{"compound": "α-cristobalite SiO2(101) with 4.9 Q3 silanols (single Si-OH) per nm²", "system": "reaction O-Ni(dmamp)* + H2O → O-Ni(OH)* + Hdmamp (co-reactant's ligand exchange; following O-H* + Ni(dmamp)2 → O-Ni(dmamp)* + Hdmamp; the grafted Ni is bonded to one O and one OH of the surface; dmamp = 1-dimethylamino-2-methyl-2-propoxo), slab model with a 1.63 nm² lateral cell", "method": "rev-vdW-DF2//r2SCAN+rVV10", "remark": "r2SCAN+rVV10 missed its lab check on barriers; a lower path may exist; a spin crossing wasn't calculated; its electronic state is in doubt; the reference surface isn't in its lowest form; the reference surface relaxed to a lower form", "transition-state energy relative to the separated reactants [eV]": -0.11}
{"compound": "H_i in a-In-Al-Zn-O (In:Al:Zn = 3:1:2)", "system": "model 2 (154 atoms/cell), Fermi level at EC, reservoir ½H2", "method": "HSE06 (relaxed in HSE06)", "remark": "a learned potential made the glass; not checked against measurements", "formation energy of the most favorable site in the +1 charge state [eV]": -1.22, "formation energy at the most stable site in charge state -1 (hydride only at charge -1) [eV]": 0.57}
{"compound": "2×1-reconstructed (100) face of silicon with each row consisting of identically oriented NH2–Si–Si–H dimers", "system": "band of the antisymmetric C-H stretch of CH3 bonded to N (the lower in wavenumber of 2 such; 3 modes per cell) at the reacting site after the step N-H* + Hf(NEtMe)4 → N-Hf(NEtMe)3* + HNEtMe, computational cell 1.2 nm² in area", "method": "rev-vdW-DF2", "remark": "the product may have lower forms", "ω_harm (intensity-weighted mean) [cm⁻¹]": 2883}
{"compound": "AlN (wurtzite), Ga content 8.33% and Y content 8.33% of cation sites", "system": "stress-free, single Al40Ga4Y4N48 special quasirandom structure, collective polarization reversal through the hexagonal-BN-like intermediate", "method": "r2SCAN+rVV10", "remark": "not checked against measurements", "polarization reversal barrier [meV per formula unit]": 246.7, "ΔE(reversed − initial), same dopant site occupancy [meV per formula unit]": 2.6}
{"compound": "copper (Cu)", "space_group": "Fm-3m, No. 225", "system": "periodically ordered alloy containing 1 Zr_Cu per 16 Cu lattice sites, Cu15Zr (neutral, Fmmm), loaded in tension along [110] with the transverse and shear stresses relaxed", "method": "r2SCAN", "stored elastic energy at 1% elongation [meV/atom]": 0.4, "stored elastic energy at 2.5% elongation [meV/atom]": 2.4, "stored elastic energy at 3.8% elongation [meV/atom]": 4.9, "stored elastic energy at 4.4% elongation [meV/atom]": 6.3, "stored elastic energy at 5% elongation [meV/atom]": 7.8, "stored elastic energy at 6.2% elongation [meV/atom]": 10.6}
{"compound": "SnF4 (bulk)", "space_group": "I4/mmm", "system": "etch reaction SnF4(s) + Hdmae(g) → SnF3(dmae)(g) + HF(g) (dmae = 2-dimethylaminoethoxide)", "method": "r2SCAN+rVV10", "overall reaction energy per atom removed [eV]": 1.24}
{"compound": "ruthenium (Ru)", "space_group": "Fm-3m, No. 225", "system": "shear plane (111), shear direction [11-2], remaining stresses zero", "method": "r2SCAN", "normal strain εn across the shear plane at γ = 1.4% [%]": 0.0, "normal strain εn across the shear plane at γ = 3.5% [%]": 0.1, "normal strain εn across the shear plane at γ = 7% [%]": 0.2}
{"compound": "β-Si3N4(0001) with NH2 and NH coverages of 6.0 and 6.0 nm⁻²", "system": "etch step (*N)SnF3 + HF(g) + H2O(g) → *NH + H2O(g) + SnF4(g) (HF breaking the last Sn-N back bond, with H2O as the proton's relay; once the site has reacted with 2 HF; Sn in place of the reacting Si atom; the site also has a dative bond to *NH; the site also has a dative bond to *NH2), simulation box with 1.50 nm² in-plane area", "method": "r2SCAN+rVV10", "remark": "not checked against measurements; a proton is already shared or passed in the adsorbed state", "energy change on co-adsorbing the two unreacted molecules (negative means bound) [eV]": -1.53}
{"compound": "amorphous Ga-Zn oxide (Ga:Zn = 2:1)", "system": "Ga atom (bonded to 4 O; to 5 O without the defect; 2.37 Å from the defect) at interstitial H (charge +1; as a hydroxyl; nearest metals Ga at 2.3 Å, Ga at 2.4 Å, Ga at 2.6 Å, Zn at 2.6 Å and Zn at 3.0 Å)", "method": "HSE06 on r2SCAN geometries", "remark": "such values missed their lab check; a learned potential made the glass", "NQCC C_Q for Ga-71 [MHz]": 14.2}
{"compound": "clean m-HfO2(001)", "system": "Cl atom (bonded to Zr, and to 2 Hf of the surface) of intact adsorbed ZrCl4, adsorbate coverage of 0.95 per nm²", "method": "PBEsol ΔSCF on r2SCAN+rVV10 geometries", "remark": "not checked against measurements; the surface is metastable, as it has a lower form; partly dissociated, with a bond stretched by over 18%; a bond of the surface opens", "EB(Cl 2p3/2) − EB(Cl 2p3/2, Cl bonded to Zr in ZrCl4 gas) [eV]": -1.00}
{"compound": "aqueous oxidation of the SiH(OH)-Si back bond at an edge site of an H-capped Si10 cluster modelling silicon (100), by peracetic acid with HF", "system": "microsolvated with 3 more H2O, 1 mol/L etchant, pre-formed etchant complex, alternative route, oxidation in several steps", "method": "r2SCAN-D4/SMD//B3LYP-D4", "remark": "this method missed its lab check", "ΔG‡(25 °C, largest rise from reactants or any earlier minimum) [kJ/mol]": 53.4}
{"compound": "Ti replacing Al at the Σ7 (321) symmetric tilt boundary about [-111] in CsCl-type RuAl", "system": "Al substitutional site, 1.5 Å off the boundary plane, 1 solute/1.00 nm²", "method": "r2SCAN", "remark": "not checked against measurements", "energy change on moving the solute from a substitutional site in bulk RuAl to the segregation site [eV]": 0.10}
{"compound": "one Sc-for-Al substitution 2.9 Å deep in NiAl(100) with Al termination", "method": "BEEF-vdW on rescaled rev-vdW-DF2 geometries", "remark": "the same calculation in rev-vdW-DF2 missed its lab check on pure metals; the clean slab may be magnetic", "Sc_Al defect formation energy with chemical potentials from solid Sc and solid Al [eV]": 0.32}
{"compound": "lone lead adatom on suspended monolayer 1H-WS2 with one oxygen dopant replacing an S atom of the upper face", "system": "where the adatom comes to rest after approaching the upper face", "method": "r2SCAN+rVV10", "QB(Pb) [e]": 0.41, "Hirshfeld-partitioned spin magnetization on Pb [μB]": 1.28, "net spin moment [μB]": 2, "shortest Pb-O distance [Å]": 2.43}
{"compound": "monoclinic zirconia", "space_group": "P21/c, No. 14", "system": "Pd atom occupying a Zr lattice site, charge -3, spin 1/2, about C1 symmetry, nucleus: Zr with 7 O at 2.06 to 2.32 Å, 2.93 Å from the atom with the most spin", "method": "DD-PBE0 on HSE06 geometries", "remark": "hardly checked against measurements for such a metal; the isotropic part lacks core polarization", "⁹¹Zr anisotropic hyperfine coupling constant b (A∥ = a + 2b) [MHz]": -0.25}
{"compound": "Rh(cyclo[C(CH2)CHCHCHCH])(chd)* → Rh(chd)* + cyclo[C(CH2)CHCHCHCH]* on Rh(100)", "system": "chd: 1,3-cyclohexadiene", "method": "RPBE//rev-vdW-DF2", "remark": "an adsorbate's ring lies on the surface, and has nearly left its metal", "activation energy from the adsorbed reactant [eV]": 0.21}
{"compound": "amorphous In-Ga-O with In:Ga = 1:2", "system": "O vacancy holding one H (charge 0; as H on metal; the missing O was bonded to 4 Ga; nearest metals Ga at 1.7 Å, Ga at 2.0 Å, Ga at 2.1 Å, Ga at 2.1 Å and Ga at 3.3 Å)", "method": "HSE06", "remark": "not checked against measurements; a learned potential made the glass", "energy measured from the midpoint of the two neighbouring charge states' energies (never thermodynamically stable if positive) [eV]": 1.44}
{"compound": "a-Si:H with 10 at.% H (H12Si108 model)", "system": "reaction Si-Si + CH3OH → Si-OCH3 + H-Si of one molecule with one Si-Si bond, for one 2.38 Å bond taken as typical, between an attacked Si with 4 Si nearest neighbours and a leaving Si with 4, at 96°, 110° and 131° to the bond", "method": "rev-vdW-DF2 on r2SCAN+rVV10 geometries", "remark": "barely checked against measurements; a learned potential made the glass; other bonds change too; some cells of the glass have a lower form; probably about 0.2 eV too low, to judge by coupled cluster on molecules; the highest of 2 saddles", "transition state energy ETS (referenced to the free gas and pristine glass) [eV]": 2.62}
{"compound": "niobium phosphide (NbP)", "space_group": "I41md, No. 109", "system": "isolated 0.67 nm thick (100) slab, 4 atomic layers thick, top surface covered by an ordered nitrogen overlayer at 2.6 atoms nm⁻², T = 300 K, current ∥ [010]", "method": "RPBE on rescaled r2SCAN geometries", "remark": "not checked against measurements; functionals differ widely on its moments", "Sharvin conductance per unit width [G₀/nm]": 3.67, "area-specific ballistic conductance G_bal/A [×10¹⁵ S/m²]": 0.422, "ballistic G/A as a fraction of the bulk value": 6.80, "conductivity ratio σ/σ_bulk assuming equal, constant relaxation times": 3.00, "ballistic conductance relative to the clean film along the same crystal direction": 0.897}
{"compound": "TaCl5 adsorbed on Si-terminated TaSi2(10-12) precovered with 13.8 H per nm²", "system": "1.53 nm² cell", "method": "rev-vdW-DF2", "longest Ta–Cl bond in the adsorbed species [Å]": 2.34}
{"compound": "gas-phase ion-pair formation e⁻ + NbF5(NCMe) → NbF5⁻ + MeCN⁺ + e⁻", "system": "NCMe: acetonitrile", "method": "B2GP-PLYP-D3(BJ)//ωB97X-D3(BJ)", "remark": "not checked against measurements", "thermochemical onset at 0 K [eV]": 11.12}
{"compound": "InF3(01-12)", "system": "ligand transfer F* + Ga(NMe2)3 → NMe2* + GaF(NMe2)2, which hands NMe2 to a top In atom (originally bonded to 6 F), 1.17 nm² cell", "method": "RPBE//r2SCAN+rVV10", "remark": "not checked against measurements", "energy of adsorption before the reaction step (negative if bound) [eV]": -1.01, "reaction energy to the adsorbed products, referenced to the separated reactants, excluding desorption [eV]": -0.37, "ΔE_rxn (separated reactants → separated products, lowest-energy surface configuration found) [eV]": -0.10}
{"compound": "α-alumina", "system": "complex of a Si atom occupying an Al lattice site and a Si atom occupying an Al lattice site, charge -1, spin 1/2, about C3 symmetry, nucleus: Si with 3 O at 1.63 Å and 1 Si at 2.15 Å, part of the defect, 2.15 Å from the atom with the most spin", "method": "HSE06", "remark": "this charge is never the stable one; the isotropic part lacks core polarization", "²⁹Si Fermi contact term [MHz]": -7.47, "A_dip(²⁹Si) (A∥ = A_iso + 2A_dip) [MHz]": -1.17}
{"compound": "near-interfacial V_O defect with one N atom added, a-HfO2 on a-In3GaZn2O8", "system": "in the amorphous In3GaZn2O8, 0.5 Å away from interface 1", "method": "HSE06", "remark": "one site in one model; the glass itself may hold the carrier; the passivant doesn't stay bonded at the defect; includes a wider rearrangement of the stack; this method missed its lab check", "E(+5/0) − EV, with EV of amorphous In3GaZn2O8 [eV]": 1.59}